First-principles data

## 4H-SiC (P63mc), silicon-site aluminum next to antisite silicon on the carbon sublattice (AlSi–SiC), on the quasi-cubic site of C and the quasi-cubic site of Si, net spin 1 μB at charge 0 and 0 μB at charge -1
DD-r2SCAN + one-dimensional multiphonon theory with HSE06 coupling results
remark: the pair isn't bound at some charges; from an extrapolated curve; other routes probably dominate; such values missed their lab check badly, and real capture can be far faster
direct multiphonon hole capture cross-section at room temperature, charge state -1: 1.7e-21 cm²

## alpha-Al2O3 (R-3c), F on O's site next to a vacancy of O, net spin 0 μB at charge +1 and 1 μB at charge 0, in a metastable form at charge +1
DD-r2SCAN + one-dimensional multiphonon theory with HSE06 coupling results
remark: from an extrapolated curve; such values missed their lab check badly, and real capture can be far faster
σn (direct multiphonon, 300 K, q = +1): 1.4e-14 cm²

## β-Ga2O3 (C2/m), oxygen-site phosphorus (PO), O site in a shell of 3 Ga, mean radius 1.91 Å, charge states +2 and +1 with net moments of 1 μB and 0 μB respectively, the +1 state being metastable
DD-r2SCAN + one-dimensional multiphonon theory with HSE06 coupling results
remark: one charge is never the lowest (negative U); other routes probably dominate; such values missed their lab check badly, and real capture can be far faster
σn (direct multiphonon, 300 K, q = +2): 4.1e-19 cm²

## α-quartz SiO2 (P3221), F on O's site next to Hf on Si's site, net spin 1 μB at charge 0 and 0 μB at charge -1, in a metastable form at charge 0
HISS + one-dimensional multiphonon theory with HSE06 coupling results
remark: one charge is never the lowest (negative U); it has rearranged away from the named sites; one vibration describes it poorly; depends on where the coupling is taken; such values missed their lab check badly, and real capture can be far faster
σn (direct multiphonon, 300 K, q = 0): 5.5e-15 cm²

## anatase (TiO2), titanium vacancy (VTi), M_tot = 2 μ_B at q = 0, M_tot = 1 μ_B at q = -1, metastable state at q = 0
HISS + one-dimensional multiphonon theory with HSE06 coupling results
remark: one charge is never the lowest (negative U); one vibration describes it poorly; the carrier changes its orbital on the way; the host also self-traps holes; from an extrapolated curve; such values missed their lab check badly, and real capture can be far faster
direct multiphonon hole capture cross-section at room temperature, charge state -1: 1.7e-14 cm²

## monoclinic HfO2, oxygen-site fluorine next to hafnium-site titanium (FO–TiHf), O site in a shell of 3 Hf, mean radius 2.08 Å, charge states +1 and 0 with net moments of 0 μB and 1 μB respectively, the 0 state being metastable
DD-r2SCAN + one-dimensional multiphonon theory with HSE06 coupling results
remark: other routes probably dominate; depends on where the coupling is taken; such values missed their lab check badly, and real capture can be far faster
σn (direct multiphonon, 300 K, q = +1): 4.5e-19 cm²

## InGaZnO4 (P2/m), Sn on Ga's site next to Zn on Ga's site, with its cations ordered, net spin 1 μB at charge +1 and 0 μB at charge 0
HISS + one-dimensional multiphonon theory with HSE06 coupling results
remark: from an extrapolated curve; near or past the s-wave limit, so it only shows fast capture; such values missed their lab check badly, and real capture can be far faster
direct multiphonon hole capture cross-section at room temperature, charge state 0: 1.1e-14 cm²

## monoclinic ZrO2, zirconium-site arsenic (AsZr), spin state with total moment 0 μB for defect charge +1 and 1 μB for defect charge 0
DD-r2SCAN + one-dimensional multiphonon theory with HSE06 coupling results
remark: one charge is never the lowest (negative U); one vibration describes it poorly; the carrier changes its orbital on the way; the host also self-traps holes; depends on where the coupling is taken; such values missed their lab check badly, and real capture can be far faster
direct multiphonon hole capture cross-section at room temperature, charge state 0: 1e-18 cm²